Simulation summary

| Formula | Space group | System | Theory | Result |
|---|---|---|---|---|
| trigonal Si₃GeSn₂ | No. 156 | under biaxial strain of -2% in the (0001) plane | HSE | electronic DOS in a window of about ±0.4 eV centered on the Fermi energy 0.120 states/eV per atom |
| orthorhombic B₅Al₃PSb₇ | No. 25 | -0.8% [100] uniaxial strain | vdW-DF2 | electronic DOS in a window of about ±0.4 eV centered on the Fermi energy 0.075 states/eV per atom |
| orthorhombic Ta₃W₂Ru | No. 65 | - | r²SCAN | electronic DOS in a window of about ±0.4 eV centered on the Fermi energy 0.456 states/eV per atom |
| monoclinic Lu₆Se₅ | No. 12 | under biaxial strain of +1.6% in the (001) plane | r²SCAN+D3(BJ)-ATM | electronic DOS in a window of about ±0.4 eV centered on the Fermi energy 0.537 states/eV per atom |
| orthorhombic Ti₈SiGeC₄S₂ | No. 44 | - | r²SCAN | electronic DOS in a window of about ±0.4 eV centered on the Fermi energy 0.365 states/eV per atom |
| Mg2Ge | Pnma | +0.8% biaxial strain in the (001) plane | r²SCAN | electronic DOS in a window of about ±0.4 eV centered on the Fermi energy 0.150 states/eV per atom; total energy per atom referenced to zero strain 0.948 meV/atom; ⟨σ_∥⟩ (tension positive) 0.990 GPa |
| monoclinic PbSn₂HgSe₄ | No. 10 | - | TM | electronic DOS in a window of about ±0.4 eV centered on the Fermi energy 0.289 states/eV per atom |
| FeCo2Rh | Pnma | - | r²SCAN | electronic DOS in a window of about ±0.4 eV centered on the Fermi energy 0.898 states/eV per atom; spin polarization near E_F -68.10 %; maximum local spin moment 3.112 μ_B |